Simulation summary

1. a 5-layer stack of MoS2 in AbA CaC AbA BcB CaC stacking, sites lettered from the bottom, anions in capitals: rev-vdW-DF2 with spin-orbit coupling (remark: not checked against measurements) zone-center VBM energy with the top-side vacuum level set to zero -5.619 eV, share of the VBM partial charge density in layer 1 from the bottom 1 %, share of the VBM partial charge density in layer 2 from the bottom 8 %, share of the VBM partial charge density in layer 3 from the bottom 28 %, share of the VBM partial charge density in layer 4 from the bottom 46 %, share of the VBM partial charge density in layer 5 from the bottom 18 %
2. 4-monolayer-thick WS₂ film with AbA BcB CaC BcB stacking order, stacking listed bottom to top, anions in uppercase: optB86b-vdW (remark: not checked against measurements) valence band edge referenced to the upper vacuum level -5.325 eV, conduction-band minimum (CBM) measured from the upper-surface vacuum level -4.177 eV